CuBi₂SbSe₅ [Cmc2₁, orthorhombic] / r²SCAN+rVV10 / electron mass (along a): 0.14 m_e / electron mass (along c): 0.25 m_e / electron mass (along b): 0.98 m_e
ULiI₄ [C2/m, monoclinic] / r²SCAN+rVV10 / electron mass (along b): 0.51 m_e / electron mass (at 10° from a): 1.1 m_e / electron mass (at 10° from the normal to the ab plane): 8.7 m_e
PdLi₂K₃F₉ [P3̄m1, trigonal] / r2SCAN / electron mass (in the ab plane): 3.2 m_e / electron mass (along c): 16 m_e
HfSc₂MgS₆ [R3, rhombohedral] / r2SCAN / electron mass (in the ab plane): 1.1 m_e / electron mass (along c): 3.1 m_e
Ti₂Fe₄O₉ [Cc, monoclinic] / r²SCAN+U / electron mass (along a): 7.0 m_e / electron mass (along b): 25 m_e
ZnZrS₃O₁₂ [R3c, rhombohedral] / r2SCAN / electron mass (in the ab plane): 4.6 m_e / electron mass (along c): 4.1 m_e
InTlCl₂ [Amm2, orthorhombic] / r²SCAN+rVV10 / electron mass (along b): 0.34 m_e / electron mass (along a): 0.35 m_e / electron mass (along c): 0.43 m_e
PuBi₂Li₃Se₆ [C2/m, monoclinic] / r2SCAN / electron mass (along b): 9.0 m_e / electron mass (along a): 10 m_e / electron mass (normal to the ab plane): 49 m_e
CoKI₃ [P6₃/mmc, hexagonal] / r²SCAN+U+rVV10 / electron mass (in the ab plane): 14 m_e / electron mass (along c): 7.9 m_e
Ba3Sn2P4 [P21/c] / r²SCAN+rVV10 / electron mass (along [101]): 0.19 m_e / electron mass (along b): 0.92 m_e / electron mass (along [10−1]): 1.6 m_e
CH₃I [Pnma, orthorhombic] / r²SCAN+rVV10 / electron mass (along c): 0.52 m_e / electron mass (along b): 1.2 m_e / electron mass (along a): 1.9 m_e
C₁₆H₁₂BrN₃S [P1̄, triclinic] / r²SCAN+rVV10 / electron mass (at 9° from the normal to the ab plane): 1.4 m_e / electron mass (at 14° from [110]): 8.0 m_e / electron mass (at 21° from a): 20 m_e
Rb2LiAg3F12 [R-3] / r2SCAN / electron mass (in the ab plane): 32 m_e / electron mass (along c): 10 m_e
NbLiCsF₆ [P312, trigonal] / r2SCAN / electron mass (in the ab plane): 46 m_e
Ba3Bi4 [Fdd2] / r²SCAN+rVV10 / electron mass (along c): 0.24 m_e / electron mass (along b): 0.24 m_e / electron mass (along a): 0.37 m_e
U₂YO₆ [Imm2, orthorhombic] / r²SCAN+U / electron mass (along c): 2.9 m_e / electron mass (along b): 4.9 m_e / electron mass (along a): 18 m_e